| crystal | symmetry | system | functional | remark | result |
|---|---|---|---|---|---|
| In2Al4As3Sb3 | P3m1 | Sn substituting for Sb (site 3 of 3), 1 in 12 | PBEsol | doubtful: the moment doesn't fit the electron count, so bands are partly filled on this k-mesh | net spin magnetisation per cell 0.579 μ_B; largest on-site spin moment 0.080 μ_B |
| chalcopyrite AGSe | - | cobalt substituting for silver (Co_Ag), 1 of 8 replaced | r2SCAN | - | net spin magnetisation per cell 2.074 μ_B; largest on-site spin moment 2.022 μ_B |
| rhenium dioxide trifluoride | P21/c | nitrogen substituting for oxygen (N_O) (site 2 of 2), 1 of 16 replaced | r2SCAN | - | net spin magnetisation per cell 1 μ_B; largest on-site spin moment 0.520 μ_B |
| cadmium ferrite | I41/amd | neutral oxygen vacancy (V_O), simulation box of 28 atoms | PBEsol+SOC | doubtful: the moment doesn't fit the electron count, so bands are partly filled on this k-mesh | net spin magnetisation per cell 0.570 μ_B; largest on-site spin moment 3.755 μ_B; largest magnitude of the atomic orbital moment μL 0.055 μ_B |
| Rb2SeBr4 | I4/mmm | tellurium substituting for bromine (Te_Br), 1 of 16 replaced | PBEsol | - | net spin magnetisation per cell 1 μ_B; largest on-site spin moment 0.262 μ_B |
| Cs3CdH5 | I4/mcm | copper substituting for cadmium (Cu_Cd), 1 of 4 replaced | r2SCAN | - | net spin magnetisation per cell 1 μ_B; largest on-site spin moment 0.371 μ_B |
| MgO2 | Pa-3 | Na substituting for Mg, 1 in 16 | WC | - | net spin magnetisation per cell 0.986 μ_B; largest on-site spin moment 0.067 μ_B |
| Rb2TiBr6 | Fm-3m | neutral Br interstitial, 36-atom cell | vdW-DF-cx | doubtful | net spin magnetisation per cell 0.000 μ_B; largest on-site spin moment 0.001 μ_B |
| Y2Si2O7 | P21/m | Ta substituting for Y, 1 in 8 | optB88-vdW | - | net spin magnetisation per cell 2 μ_B; largest on-site spin moment 1.587 μ_B |
| Bi6O3GeS5 | Cmme | middle pair | BEEF-vdW | doubtful | net spin magnetisation per cell 1.999 μ_B; largest on-site spin moment 0.271 μ_B |
| Sr2LaFe3O9 | P-3m1 | neutral iron vacancy (V_Fe) (site 2 of 2), simulation box of 45 atoms | HSE06 | - | net spin magnetisation per cell 31 μ_B; largest on-site spin moment 3.630 μ_B |
| wurtzite zinc(II) selenide | - | bismuth substituting for selenium (Bi_Se), 1 of 18 replaced | PBEsol+U | - | net spin magnetisation per cell 0.921 μ_B; largest on-site spin moment 0.245 μ_B |
| Ca2LaNbO6 | Pc | Mo substituting for Nb, 1 in 4 | r2SCAN | - | net spin magnetisation per cell 1 μ_B |
| PtSeTe | P3m1 | iron substituting for platinum (Fe_Pt) (site 2 of 4), x_Fe = 6.25% | HSE06 | - | net spin magnetisation per cell 0.007 μ_B; largest on-site spin moment 0.015 μ_B |
| Li2MnBr4 | Cmmm | zinc substituting for lithium (Zn_Li), 1 of 8 replaced | PBEsol | - | net spin magnetisation per cell 19 μ_B; largest on-site spin moment 4.397 μ_B |
| KNaTiF6 | P312 | neutral titanium self-interstitial (Ti_i), simulation box of 27 atoms | r2SCAN | - | net spin magnetisation per cell 4 μ_B; largest on-site spin moment 0.852 μ_B |
| ordered Hf0.5Zr0.5O2 | I41md | antimony substituting for hafnium (Sb_Hf), 1 of 4 replaced | SCAN+rVV10 | - | net spin magnetisation per cell 1 μ_B; largest on-site spin moment 0.280 μ_B |
| Pb8Sn2S5Se5 | P-1 | indium substituting for tin (In_Sn), 1 of 4 replaced | HSE06 | doubtful | net spin magnetisation per cell 0.000 μ_B; largest on-site spin moment 0.000 μ_B |
| Ba3In2O6 | I4/mmm | Cs substituting for Ba (22-fold site), 1 in 9 | r2SCAN | doubtful | net spin magnetisation per cell 0.133 μ_B; largest on-site spin moment 0.212 μ_B |
| YTiNO2 | I212121 | carbon substituting for nitrogen (C_N), 1 of 8 replaced | r2SCAN | - | net spin magnetisation per cell 1 μ_B; largest on-site spin moment 0.405 μ_B |
| tetragonal perovskite strontium hafnate | - | silver substituting for hafnium (Ag_Hf), 1 of 6 replaced | HSE06 | doubtful | net spin magnetisation per cell 0.500 μ_B; largest on-site spin moment 0.221 μ_B |
| La2Ti2SiO9 | C2/m | vanadium substituting for titanium (site 1 of 2), 1 of 4 replaced | r2SCAN | doubtful | net spin magnetisation per cell 1 μ_B |
| In8Te2Se3S3 | - | neutral selenium on the indium site (Se_In) (site 7 of 8) in a sheet, simulation box of 32 atoms | HISS | - | net spin magnetisation per cell 1 μ_B; largest on-site spin moment 0.350 μ_B |
| SrLa2SnO6 | P21/c | indium substituting for tin (In_Sn), 1 of 4 replaced | PBEsol | - | net spin magnetisation per cell 1 μ_B; largest on-site spin moment 0.120 μ_B |
| Rb2Cd2OSe2 | C2/m | antimony substituting for selenium (Sb_Se), 1 of 8 replaced | r2SCAN | doubtful | net spin magnetisation per cell 0.333 μ_B; largest on-site spin moment 0.103 μ_B |
| ScAsS | P4/nmm | neutral sulfur vacancy (V_S), simulation box of 48 atoms | r2SCAN | doubtful: the moment doesn't fit the electron count, so bands are partly filled on this k-mesh | net spin magnetisation per cell 1.19 μ_B; largest on-site spin moment 0.086 μ_B |
| Rb3ZnH5 | I4/mcm | antimony substituting for zinc (Sb_Zn), 1 of 4 replaced | SOGGA | - | net spin magnetisation per cell 1.002 μ_B; largest on-site spin moment 0.184 μ_B |
| glaserite-type K3ScV2O8 | - | barium substituting for potassium (Ba_K) (12-fold site), x_Ba = 11.1% | vdW-DF2 | doubtful: the moment doesn't fit the electron count, so bands are partly filled on this k-mesh | net spin magnetisation per cell 0.790 μ_B; largest on-site spin moment 0.108 μ_B |
| lithium tetraiodogallate | I-4 | mercury substituting for gallium (Hg_Ga), 1 of 5 replaced | r2SCAN | - | net spin magnetisation per cell 1 μ_B; largest on-site spin moment 0.125 μ_B |
| orthorhombic SrSnO3 | Pnma | Fe substituting for Sn, 1 in 8 | r2SCAN | - | net spin magnetisation per cell 4 μ_B; largest on-site spin moment 3.321 μ_B |
| CoSeBr | Pmmn | neutral Co vacancy, 24-atom cell | HSE06 | - | net spin magnetisation per cell 0.976 μ_B; largest on-site spin moment 1.572 μ_B |
| β-silicon nitride | - | gold substituting for silicon (Au_Si), 1 of 18 replaced | HSE06 | doubtful: two programs disagree under PBEsol | net spin magnetisation per cell 1 μ_B; largest on-site spin moment 0.252 μ_B |